First-principles data

Crystal & Space group & Method & Result \\
\hline
CdPb3Sn2Se4Te2 & C2 & HSE12s & calculated bandgap 0.45 eV \\
Cu$_2$Mo & R-3m & BEEF-vdW & average volume per atom 13.8 Å^3/atom \\
α-cadmium sulphate & Pmn2$_1$ & M06-SX & calculated E$_g$ (direct) 6.171 eV \\
RhPt2Pd & P4/mmm & r2SCAN meta-GGA & average volume per atom 14.8 Å^3/atom \\
ZnZr$_2$C & P6$_3$/mmc & r2SCAN meta-GGA & average volume per atom 17.1 Å^3/atom \\
TmBi2Se4Br & P4/mmm & MACE-MPA-0 (machine-learned potential) & enthalpy of formation -0.80 eV atom⁻¹ \\
Ca$_2$Sb$_2$O$_7$ (calcium pyroantimonate) & C2/m & TASK & CBM effective mass 0.62 m_e \\
ZnPbSeTe & R3m & r²SCAN+rVV10 & harmonic average of the effective mass of holes over crystal directions 0.356 m_e \\